GaK3Br4 (Pm-3m) by HSE06 → computed bandgap 3.22 eV
GaHgAgSe3 (C222_1) by DD-r2SCANH with spin-orbit coupling → computed bandgap 1.67 eV
H4OGe2Br2 (R3m) by HSE06 → computed bandgap 1.09 eV
SnPb2F6 (Pmc2_1) by HSE06 → computed bandgap 4.67 eV
Cs2LiLuBr6 (Fm-3m) by HSE06 → computed bandgap 5.63 eV
Sn2Os (I4/mcm) by r²SCAN → computed bandgap 0.00 eV
hexagonal GaHoO3 (P6_3cm) by HSE06 (remark: 4f levels left out) → computed bandgap 4.72 eV
KGeI3 (Pna21) by HSE06 → computed bandgap 2.15 eV
RbCsBr6 (P2_1/m) by HSE06 → computed bandgap 3.31 eV
CdPb3Te4 (Pm-3m) by HSE06 with spin-orbit coupling → computed bandgap 0.00 eV
PbSnI4 (Pmm2) by HSE06 → computed bandgap 1.84 eV
NaGeClF2 (P2_1/m) by HSE06 → computed bandgap 4.20 eV
Chevrel-phase Mo6YS8 by r²SCAN → computed bandgap 0.00 eV [experimental value: band gap 0 eV (a metal, no gap)]
lithium rhenate(VII) (F-43m) by HSE06 → computed bandgap 5.96 eV
yttrium(III) hydride (Pm-3n) by r²SCAN → computed bandgap 0.91 eV [experimental value: YH3 (P-3c1): band gap 2.45 eV]
InGa2AsP2 (Cm) by HSE06 → computed bandgap 1.76 eV
Zr3Po3Cl14 (P-1) by HSE06+D3 → computed bandgap 1.80 eV
ZrSiSe4 (Cmc21) by r2SCAN+rVV10 → computed bandgap 0.72 eV
monocalcium silicate (I4/mcm) by DD-r2SCANH → computed bandgap 7.68 eV
Sn3Pd2NiMg3 (I-4m2) by r²SCAN → computed bandgap 0.00 eV
GaCl (Cmcm) by GW (G0W0 from r2SCAN) → computed bandgap 2.35 eV
Pb2Tl4TbK (I4/mmm) by r²SCAN (remark: 4f levels left out) → computed bandgap 0.00 eV
InAgTe (Pnma) by HSE06 → computed bandgap 0.65 eV
BaPd2S4 (P21/m) by HSE06 → computed bandgap 1.76 eV
K2TeI4 (P4/mmm) by HSE06 → computed bandgap 1.47 eV
Ti2CaSrO6 (R3) by HSE06 → computed bandgap 4.07 eV
TiCs2N2 (Ibam) by r2SCAN+rVV10 → computed bandgap 1.50 eV
Cu3Zn2S5 (P63/mmc) by r²SCAN → computed bandgap 0.00 eV
PtBa2H4 (P-6m2) by HSE06 → computed bandgap 0.74 eV
AlRbH2F2 (P4/mmm) by r2SCAN+rVV10 → computed bandgap 4.93 eV
Cs2TeSe2 (Imm2), start: r²SCAN by GW (G0W0 from r2SCAN) → computed bandgap 1.86 eV
NH4Li2Be2F7 (Pnma) by HSE06 → computed bandgap 9.78 eV